r²SCAN+rVV10 run on Ba3Ca3As4P2 (space group P-62m) finished: square root of the per-axis mean-square displacement (MSD) of Ba at 0 K = 0.039 Å, square root of the per-axis mean-square displacement (MSD) of Ca at 0 K = 0.055 Å, square root of the per-axis mean-square displacement (MSD) of As at 0 K = 0.047 Å, square root of the per-axis mean-square displacement (MSD) of P at 0 K = 0.056 Å
r2SCAN run on scheelite ErVO4 finished: square root of the per-axis mean-square displacement (MSD) of Er at 0 K = 0.030 Å, square root of the per-axis mean-square displacement (MSD) of V at 0 K = 0.036 Å, square root of the per-axis mean-square displacement (MSD) of O at 0 K = 0.056 Å
r2SCAN run on La2ZnRuO6 (space group R-3) finished: square root of the per-axis mean-square displacement (MSD) of La at 0 K = 0.036 Å, square root of the per-axis mean-square displacement (MSD) of Zn at 0 K = 0.040 Å, square root of the per-axis mean-square displacement (MSD) of Ru at 0 K = 0.030 Å, square root of the per-axis mean-square displacement (MSD) of O at 0 K = 0.062 Å
r²SCAN+rVV10 run on SrCaMgP2 (space group Cmc2_1, orthorhombic) finished: square root of the per-axis mean-square displacement (MSD) of Sr at 0 K = 0.046 Å, square root of the per-axis mean-square displacement (MSD) of Ca at 0 K = 0.051 Å, square root of the per-axis mean-square displacement (MSD) of Mg at 0 K = 0.057 Å, square root of the per-axis mean-square displacement (MSD) of P at 0 K = 0.052 Å
r²SCAN+rVV10 run on Ba4In2Se2S5 (space group P4/mbm, tetragonal) finished: square root of the per-axis mean-square displacement (MSD) of Ba at 0 K = 0.041 Å, square root of the per-axis mean-square displacement (MSD) of In at 0 K = 0.040 Å, square root of the per-axis mean-square displacement (MSD) of Se at 0 K = 0.048 Å, square root of the per-axis mean-square displacement (MSD) of S at 0 K = 0.056 Å
r2SCAN run on Tb2Ru2O7 (space group Fd-3m) finished: square root of the per-axis mean-square displacement (MSD) of Tb at 0 K = 0.033 Å, square root of the per-axis mean-square displacement (MSD) of Ru at 0 K = 0.029 Å, square root of the per-axis mean-square displacement (MSD) of O at 0 K = 0.053 Å
r2SCAN run on Ba3MgSi2O8 (space group P-3, trigonal) finished: square root of the per-axis mean-square displacement (MSD) of Ba at 0 K = 0.037 Å, square root of the per-axis mean-square displacement (MSD) of Mg at 0 K = 0.052 Å, square root of the per-axis mean-square displacement (MSD) of Si at 0 K = 0.041 Å, square root of the per-axis mean-square displacement (MSD) of O at 0 K = 0.063 Å
r2SCAN run on K2Ca(SO4)2·H2O (space group P2_1/m, monoclinic) finished: square root of the per-axis mean-square displacement (MSD) of K at 0 K = 0.064 Å, square root of the per-axis mean-square displacement (MSD) of Ca at 0 K = 0.051 Å, square root of the per-axis mean-square displacement (MSD) of H at 0 K = 0.138 Å, square root of the per-axis mean-square displacement (MSD) of S at 0 K = 0.046 Å, square root of the per-axis mean-square displacement (MSD) of O at 0 K = 0.069 Å